Calculated properties

## Mn5Si2Al [No. 139], at the lattice parameters of Mn5Ga2Al
GGA-PBEsol results
average nearest-neighbour interatomic distance: 2.507 Å
avg. NN distance at the Si site (12 neighbors): 2.540 Å

## LiAgAl2Sn2Se8 [No. 44], uniaxial [001] strain of +1.5%, laterally clamped
r²SCAN results
average nearest-neighbour interatomic distance: 2.596 Å
distance from silver to the closest atom in its first coordination shell: 2.568 Å
longest Ag bond length in the first coordination shell: 2.627 Å

## UCd2O5 [C2/c], +3% biaxial strain in the (001) plane, other dimensions held
r²SCAN results
average nearest-neighbour interatomic distance: 2.110 Å

## ordered ZrTa1.5Nb0.5N [No. 99], (001) biaxial strain, ε_∥ = +1.6%, ε_⊥ = 0
r²SCAN results
average nearest-neighbour interatomic distance: 2.311 Å
distance from niobium to the closest atom in its first coordination shell: 2.831 Å
longest Nb bond length in the first coordination shell: 2.906 Å

## Ba3SrCu4O8 [Cm], +3% biaxial strain in the (010) plane, other dimensions held
r²SCAN results
average nearest-neighbour interatomic distance: 2.111 Å
distance from copper to the closest atom in its first coordination shell: 1.893 Å
longest Cu bond length in the first coordination shell: 2.035 Å

## Hf2IrRhPd2Ga2 [No. 115], at the lattice parameters of Hf2IrRhCo2Ga2
r²SCAN results
average nearest-neighbour interatomic distance: 2.669 Å
avg. NN distance at the Pd site (8 neighbors): 2.671 Å

## ordered Sc2BiSe0.5S0.5 [No. 119], at the lattice parameters of In4Bi2SeS
r²SCAN results
average nearest-neighbour interatomic distance: 2.831 Å
avg. NN distance at the Sc site (6 neighbors): 3.017 Å

## GaAl6Sb4As3 [No. 160], (0001) biaxial strain, ε_∥ = +3%, ε_⊥ = 0
HSE results
average nearest-neighbour interatomic distance: 2.582 Å
distance from arsenic to the closest atom in its first coordination shell: 2.484 Å
longest As bond length in the first coordination shell: 2.608 Å

## TiSnPt2S8 [No. 12], uniaxial [001] strain of +1.6%, laterally clamped
r²SCAN results
average nearest-neighbour interatomic distance: 2.419 Å
distance from platinum to the closest atom in its first coordination shell: 2.391 Å
longest Pt bond length in the first coordination shell: 2.412 Å

## Ga5AlN3As3 [No. 156], at the lattice parameters of In5AlN3As3
r²SCAN results
average nearest-neighbour interatomic distance: 2.211 Å
average first-shell bond length around the Ga site: 2.204 Å

## Ba6Se4S [No. 12], (100) biaxial strain, ε_∥ = +2%, ε_⊥ = 0
r²SCAN results
average nearest-neighbour interatomic distance: 3.297 Å
distance from sulfur to the closest atom in its first coordination shell: 3.239 Å
longest S bond length in the first coordination shell: 3.305 Å

## LaAlO3 [No. 221], at the lattice parameters of LaFeO3
r²SCAN results
average nearest-neighbour interatomic distance: 2.107 Å
avg. NN distance at the Al site (6 neighbors): 1.946 Å

## Hg2ZnSb2 [No. 156], (0001) biaxial strain, ε_∥ = +1%, ε_⊥ = 0
r²SCAN results
average nearest-neighbour interatomic distance: 2.883 Å
distance from antimony to the closest atom in its first coordination shell: 2.783 Å
longest Sb bond length in the first coordination shell: 3.176 Å

## MgSn3O4 [No. 107], +2.4% [110]/[001] shear strain
r2SCAN+D3(BJ) results
average nearest-neighbour interatomic distance: 2.120 Å
distance from tin to the closest atom in its first coordination shell: 2.180 Å
longest Sn bond length in the first coordination shell: 2.275 Å

## MgHf4TiNi6 [No. 44], (001) biaxial strain, ε_∥ = +1%, ε_⊥ = 0
r²SCAN results
average nearest-neighbour interatomic distance: 2.598 Å
distance from nickel to the closest atom in its first coordination shell: 2.520 Å
longest Ni bond length in the first coordination shell: 3.275 Å

## SnGa4S7 [No. 7], (001) biaxial strain, ε_∥ = +2%, ε_⊥ = 0
r²SCAN results
average nearest-neighbour interatomic distance: 2.305 Å
distance from gallium to the closest atom in its first coordination shell: 2.225 Å
longest Ga bond length in the first coordination shell: 2.361 Å